First-principles data

Formula  Space group  Method  Bulk modulus [GPa]
GaCoFeSi  F4̄3m, no. 216  DFT (r2SCAN)  197
K₃Ta₃O₁₂B₂  P6̄2m, no. 189  DFT (r2SCAN)  166
Na2HgTiO4  P2/c  DFT (r2SCAN)  77
Al₂DyLa₅  Amm2, no. 38  DFT-PBEsol  44
AlAgTe₂  I4̄2d, no. 122  DFT (r2SCAN)  47
HgTiO3  R-3c  DFT (r2SCAN)  205
Al₃Mn₈B₆  Cmmm, no. 65  DFT (r2SCAN)  153